We ran r²SCAN+rVV10, harmonic on SrGdBi (I4/mmm) and found that its lowest Γ-point optical phonon frequency (r2SCAN, negative if imaginary) is 52 cm⁻¹, its largest vibrational wavenumber at the Brillouin-zone centre (r2SCAN, LO shift omitted) is 121 cm⁻¹, its DFT (r2SCAN) frequency of the lowest-lying period-doubling lattice mode (imaginary taken as negative) is -19 cm⁻¹, its r²SCAN minimum phonon frequency (negative if imaginary, otherwise set to 0) is -19 cm⁻¹ and its highest r2SCAN phonon frequency is 124 cm⁻¹.